Compound & Symmetry & Functional & Remark & Result & experiment \\
\hline
CaPtTeO6 & P312 & r2SCAN+rVV10 & - & magnetic moment per atom 0.00 μB per atom & - \\
Pr$_3$Ta$_2$N$_6$ & I4/mmm & PBEsol, at 300 K with vibrations & - & PBEsol volume at 300 K including vibrational effects 14.78 Å^3/atom & - \\
KPdCrF6 & P-31c & r2SCAN+U & the magnetic order is undecided & site magnetic moment (max.) 2.41 Bohr magnetons; net magnetization 0.08 T; energy of the lowest non-ferromagnetic order relative to the ferromagnetic state -8 meV per magnetic atom & - \\
NaZnPO$_4$ & C2 & r²SCAN & - & mass per unit volume 3.52 g/cc; energy above the lowest-energy combination of other phases 69 meV per atom; cohesive energy 4.68 eV atom⁻¹ & - \\
U7Si2As & Aea2 & r²SCAN & - & mass per unit volume 14.10 g/cc; energy above the lowest-energy combination of other phases 109 meV per atom; cohesive energy 5.38 eV atom⁻¹; total density of states (TDOS) at E$_F$ 1.17 per eV per atom & - \\
KRuS$_2$ & I$\bar{4}$2d & r²SCAN & - & mass per unit volume 3.55 g/cc; cohesive energy 4.00 eV atom⁻¹; total density of states (TDOS) at E$_F$ 0.487 per eV per atom & - \\
elpasolite K$_2$LiAlF$_6$ & - & HSE06 & - & calculated smallest direct gap 10.37 eV & - \\
Na$_2$Cu$_5$S$_5$ & P6$_3$/mmc & r²SCAN & - & volume per atom 17.2 Å^3/atom & - \\
Fe$_3$O$_3$N & Ima2 & r²SCAN & - & magnetic moment per atom 0.71 μB per atom & - \\
TlBO$_2$ & P$\bar{6}$m2 & r²SCAN & - & formation energy per atom -1.94 eV atom⁻¹ & - \\
LiInMo$_4$S$_8$ & F$\bar{4}$3m & r²SCAN & - & magnetic moment per atom 0.00 μB per atom & - \\
NbRe & Pm-3m & PBE & - & mass per unit volume 14.13 g/cc; energy above the lowest-energy combination of other phases -140 meV per atom; cohesive energy 7.70 eV atom⁻¹; total density of states (TDOS) at E$_F$ 0.26 per eV per atom & Nb0.5Re0.5 (alloy, σ, P42/mnm): density 14.4 g/cm³ \\
Ni$_3$GeAs$_5$ & Pmn2$_1$ & r²SCAN & - & mass per unit volume 7.11 g/cc; energy above the lowest-energy combination of other phases 20 meV per atom; cohesive energy 3.82 eV atom⁻¹; total density of states (TDOS) at E$_F$ 0.31 per eV per atom & - \\
tetragonal CuBa2TeO6 & I4/m, No. 87 & PBE & - & magnetic moment per atom 0.00 μB per atom & - \\
NiOsTaTe$_2$ & P2$_1$ & r2SCAN+rVV10 & - & formation energy per atom -0.28 eV atom⁻¹ & - \\
RbBaMg$_3$As$_3$ & P4/nmm & r2SCAN+rVV10 & - & volume per atom 26.4 Å^3/atom & - \\